With r2SCAN, we obtain for Nb₂Si (space group Pnma) a reflectivity (450 nm) of 51 %, a reflectivity (550 nm) of 54 %, a reflectivity (633 nm) of 56 % and a reflectivity (650 nm) of 56 %.

With r²SCAN shifted to the HSE06 gap, we obtain for Cu₃SrO₄ (space group Pm3̄n) a refractive index in the long-wavelength limit of 2.65, a high-frequency dielectric constant of 7.03, an optical constant n at 589 nm of 3.03, a direct absorption edge (α = 1 μm⁻¹) of 2.66 eV, a calculated absorption onset relative to the band gap of 0.37 eV and a direct absorption edge (α = 10 μm⁻¹) of 2.74 eV.

With r²SCAN+U, we obtain for Na₄Mn₂P₂O₇F₆ (space group P2/c) a second-order elastic constant C46 of 9.8 GPa.

With r²SCAN+rVV10, we obtain for SeF (space group P1) a first-neighbor distance r(Se–F) of 1.72 Å and a nearest-neighbour Se–Se distance of 2.32 Å.

With r2SCAN, we obtain for ordered Ta₀.₃Nb₀.₇ (space group C2/m) a ρλ along the worst axis of 5.36 ×10⁻¹⁶ Ω m².

Calculations on CrCo₃O₈ (space group C2/m) with r²SCAN+U+rVV10 yield an average Bader volume of Co of 6.7 Å^3, an average Bader volume of Cr of 6.7 Å^3 and an average Bader volume of O of 11.8 Å^3.

Calculations on GaFeSc (space group Amm2) with r2SCAN yield a gallium 4p occupation number per atom of 2.6 and a mean energy of the filled gallium 4p states measured from the Fermi level of -3.18 eV.

With r2SCAN, we obtain for ordered Hf₀.₅Zr₀.₅C (space group R3̄m) (remark: metallic, and in good metals electrons carry most of the heat) an electron thermal conductivity k_e at room temperature (WF law) of 47 W/(m·K), a B/G ratio of 1.30, a longitudinal sound velocity of 7.10 km s⁻¹, a transverse acoustic velocity of 4.37 km s⁻¹, an average sound velocity of 4.83 km s⁻¹, a T_D of 615 K and a minimum lattice thermal conductivity of 1.6 W/(m·K).

Calculations on Ca₂Fe(PO₄)₂·4H₂O (space group P1̄) with r²SCAN+U yield a V_zz(P) of 1.61 ×10²¹ V/m² and an EFG asymmetry (P) of 0.75.

With r2SCAN, we obtain for RuO₂F (space group Pnna) an average Bader volume of Ru of 10.3 Å^3, an average Bader volume of O of 14.5 Å^3 and an average Bader volume of F of 13.7 Å^3.

With r2SCAN, we obtain for Ni₄Y₃Gd (space group Pm) a total magnetic moment per atom of 0.9 μB/atom.

Calculations on CoSbAsO₆ (space group P3̄1c) with r²SCAN+U yield a m_h* (ab plane) of 5.3 m₀ and an effective hole mass along the crystallographic c axis of 15 m₀.

With r²SCAN+rVV10, we obtain for Rb3LiCu2Cl8 (space group C2/m) an effective mass of electrons of 5.80 m₀.

Calculations on VCr₃GaSe₈ (space group R3m) with r2SCAN yield a μ_0M_s of 0.42 T and a P(E_F) of 99 %.

Calculations on C₁₆H₁₀Br₂F₄N₂ (space group P1̄) with r²SCAN+rVV10 yield a density of states effective mass for electrons of 6.6 m₀, a N_C (300 K) of 4.2e+20 per cm³, a CB1–CB2 separation of 0.01 eV, a hole effective mass of 2.4 m₀, a hole DOS effective mass of 4.3 m₀ and a N_v at room temperature of 2.3e+20 per cm³.

Calculations on YPd2Pt (space group P4/mmm) with r2SCAN yield a V_zz(Y) of 1.71 ×10²¹ V/m², an EFG asymmetry (Y) of 0.00, a V_zz(Pd) of -8.89 ×10²¹ V/m², an EFG asymmetry (Pd) of 0.03, a magnitude of the Pd quadrupole coupling constant of 142 MHz and a highest Pd NQR frequency of 42.5 MHz.